tungsten (space group Im-3m, No. 229), strained along the (111) plane normal, no lateral cell relaxation by DFT (PBEsol) (remark: not checked against measurements) -> ideal strength in uniaxial strain (first peak of the true stress) 53.7 GPa, engineering tensile strain at the peak stress 30 %
molybdenum (space group Im-3m, No. 229), strained along the (100) plane normal, no lateral cell relaxation by DFT (r2SCAN) (remark: not checked against measurements; in r2SCAN an instability sets in before the peak) -> ideal strength in uniaxial strain (first peak of the true stress) 47.7 GPa, engineering tensile strain at the peak stress 27 %, ratio of the ideal strength to the longitudinal modulus 0.098
Si (space group Fd-3m), in uniaxial strain normal to (100), lateral lattice held by HSE06 on r2SCAN geometries (remark: not checked against measurements; a rough estimate, from a coarse k-mesh) -> ideal strength in uniaxial strain (estimated at r2SCAN's peak strain) 31.0 GPa
molybdenum disilicide (space group I4/mmm, No. 139), C11b-type, uniaxial deformation normal to the (100) plane, zero transverse strain by DFT (r2SCAN) (remark: not checked against measurements; in r2SCAN an instability sets in before the peak) -> ideal strength in uniaxial strain (first peak of the true stress) 45.5 GPa, engineering tensile strain at the peak stress 21 %, ratio of the ideal strength to the longitudinal modulus 0.108
Al2O3 (space group R-3c), corundum-type structure, in uniaxial strain normal to (0001), lateral lattice held by RPBE (remark: not checked against measurements; in r2SCAN an instability sets in before the peak) -> ideal strength in uniaxial strain (first peak of the true stress) 50.3 GPa, engineering tensile strain at the peak stress 16.9 %
Rh (space group Fm-3m), in uniaxial strain normal to (111), lateral lattice held by DFT (PBEsol) (remark: not checked against measurements; in r2SCAN an instability sets in before the peak) -> ideal strength in uniaxial strain (first peak of the true stress) 44.6 GPa, engineering tensile strain at the peak stress 21 %
silicon nitride (space group P63/m, No. 176), beta-Si3N4 lattice, one-dimensional strain perpendicular to the (0001) planes, laterally clamped by DFT (PBEsol) (remark: not checked against measurements) -> ideal strength in uniaxial strain (first peak of the true stress) 58.8 GPa, engineering tensile strain at the peak stress 27 %
aluminum nitride (space group P63mc, No. 186), wurtzite, uniaxial strain perpendicular to the (11-20) plane, in-plane lattice parameters fixed by DFT (r2SCAN) (remark: not checked against measurements; in r2SCAN an instability sets in before the peak) -> ideal strength in uniaxial strain (first peak of the true stress) 51.7 GPa, engineering tensile strain at the peak stress 27 %, ratio of the ideal strength to the longitudinal modulus 0.126
gallium(III) oxide (space group C2/m, No. 12), β-Ga₂O₃-type cell with a longest and b shortest, β = 104°, strain applied only perpendicular to the (100) planes, transverse dimensions held constant by HSE06 on r2SCAN geometries (remark: not checked against measurements; in r2SCAN an instability sets in before the peak) -> ideal strength in uniaxial strain (estimated at r2SCAN's peak strain) 13.6 GPa
TiSi2 (space group Fddd), C54 structure, axes b < a < c, in uniaxial strain normal to (001), lateral lattice held by DFT (r2SCAN) (remark: not checked against measurements; in r2SCAN an instability sets in before the peak) -> ideal strength in uniaxial strain (first peak of the true stress) 31.6 GPa, engineering tensile strain at the peak stress 21 %, ratio of the ideal strength to the longitudinal modulus 0.072
SiC (space group P63mc), 4H polytype, in uniaxial strain normal to (10-10), lateral lattice held by HSE06 on r2SCAN geometries (remark: not checked against measurements) -> ideal strength in uniaxial strain (estimated at r2SCAN's peak strain) 55.0 GPa
tantalum mononitride (space group P-6m2, No. 187), WC-type crystal, 1D strain normal to (11-20), transverse cell dimensions held constant by DFT (r2SCAN) (remark: not checked against measurements) -> ideal strength in uniaxial strain (first peak of the true stress) 72.5 GPa, engineering tensile strain at the peak stress 27 %, ratio of the ideal strength to the longitudinal modulus 0.107